First-principles data

At the r2SCAN+rVV10 level, the etch step (*O)2Si(OH)2 + HF(g) → (*O)2SiF(OH) + H2O(g) (HF replacing OH, with a neighbouring group of the surface as the proton's relay) on α-quartz SiO$_{2}$(0001) with 9.7 Q2 silanols (OH groups) per nm² (1.44 nm² slab cell) shows a Si-F distance at the transition state (a bond that the reaction forms) of 2.28 Å, a O-H distance at the transition state (a bond that the reaction forms, shorter of two) of 1.04 Å, a O-H distance at the transition state (a bond that the reaction forms, longer of two) of 1.07 Å, a F-H distance at the transition state (a bond that the reaction breaks) of 1.33 Å, a O-H distance at the transition state (a bond that the reaction breaks) of 1.47 Å and a Si-O distance at the transition state (a bond that the reaction breaks) of 1.74 Å.